DFT results

At the r²SCAN level, ZnGaON (space group #26) shows a κ_lat along the a axis at 300 K from the phonon Boltzmann equation in r2SCAN of 43.30 W m-1 K-1, a κ_ph(300 K) parallel to b from the Peierls–Boltzmann equation at the r²SCAN level of 32.46 W m-1 K-1, a κ_L along c at 300 K (r2SCAN-BTE) of 39.35 W m-1 K-1, a phonon MFP at 50% of cumulative κ_L at 300 K from the Boltzmann transport equation with r2SCAN of 212.8 nm, an isotope-pure κ_ph at T = 300 K, averaged over directions (BTE, r2SCAN) of 40.10 W m-1 K-1 and a relative weight of four-phonon processes in the scattering of heat-conducting phonons at 300 K (r2SCAN Boltzmann transport) of 6.7 %.
According to r²SCAN, Er3B5O12 (space group #53) has a volume of 9.1 Å³/atom.